{"formula": "tetragonal (P42/nmc) Hf0.5Zr0.5O2:Gd with Gd at a cation-site fraction of 6.25% and compensating V_O at an O-site fraction of 1.56%", "case": "epitaxial constraint: polar phase (001), biaxial strain -1%, orientation of lowest energy for this phase, 1 SQS, Hf15Zr15Gd2O63", "xc": "r²SCAN+rVV10", "remark": "the tetragonal cell is distorted, and is tetragonal only on average", "mean Bader charge of Gd [e]": 2.22, "mean Bader charge of Hf [e]": 2.72, "mean Bader charge of Zr [e]": 2.70, "mean Bader charge of O [e]": -1.36}
{"formula": "Gd/Ta co-doped tetragonal ZrO2 (P42/nmc) with 12.5% Gd and 12.5% Ta on the cation sites", "case": "relaxed lattice parameters and positions (zero stress), one Zr24Gd4Ta4O64 SQS, no configurational averaging", "xc": "r²SCAN+rVV10", "mean Bader charge of Gd [e]": 2.23, "mean Bader charge of Zr [e]": 2.70, "mean Bader charge of Ta [e]": 2.99, "mean Bader charge of O [e]": -1.34}